| Crystal | Space group | Functional | Remark | Full-core-hole first-peak position in O 1s XAS [eV] | First inflection point of the O K-edge with a full core hole [eV] | O K-edge XANES main peak position with a full core hole [eV] |
|---|---|---|---|---|---|---|
| MnCuO₃F | C2/m, #12 | r2SCAN, with a whole hole | may be 1 to 2 eV off in a magnet with no gap | 529.97 | 528.3 | 530.0 |